DFT results

formula, space group, method, result
TiPtZn, P-62m, DFT (r2SCAN), mean atoms-in-molecules (AIM) charge on Ti 1.43 e; mean atoms-in-molecules (AIM) charge on Pt -1.51 e; mean atoms-in-molecules (AIM) charge on Zn 0.08 e
MnVO3-I, -, r²SCAN+U, mean atoms-in-molecules (AIM) charge on Mn 1.58 e; mean atoms-in-molecules (AIM) charge on V 2.17 e; mean atoms-in-molecules (AIM) charge on O -1.25 e
Ta5Se8, C2/m, DFT (r2SCAN), mean atoms-in-molecules (AIM) charge on Ta 1.48 e; mean atoms-in-molecules (AIM) charge on Se -0.92 e
RhPdPtSn, F-43m, DFT (r2SCAN), mean atoms-in-molecules (AIM) charge on Rh -0.26 e; mean atoms-in-molecules (AIM) charge on Pd -0.10 e; mean atoms-in-molecules (AIM) charge on Pt -0.61 e; mean atoms-in-molecules (AIM) charge on Sn 0.98 e
Y4Ag3Au, P4/mmm, DFT (r2SCAN), mean atoms-in-molecules (AIM) charge on Y 1.63 e; mean atoms-in-molecules (AIM) charge on Ag -1.56 e; mean atoms-in-molecules (AIM) charge on Au -1.85 e
Na2HoWO4(PO4), Ibca, DFT (r2SCAN), mean atoms-in-molecules (AIM) charge on Na 0.91 e; mean atoms-in-molecules (AIM) charge on Ho 2.29 e; mean atoms-in-molecules (AIM) charge on W 2.94 e; mean atoms-in-molecules (AIM) charge on P 3.88 e; mean atoms-in-molecules (AIM) charge on O -1.37 e
Ti3CoBe8, R3m, DFT (r2SCAN), mean atoms-in-molecules (AIM) charge on Ti 1.08 e; mean atoms-in-molecules (AIM) charge on Co -1.11 e
LaYO3, Ibca, DFT (r2SCAN), mean atoms-in-molecules (AIM) charge on La 2.10 e; mean atoms-in-molecules (AIM) charge on Y 2.21 e; mean atoms-in-molecules (AIM) charge on O -1.44 e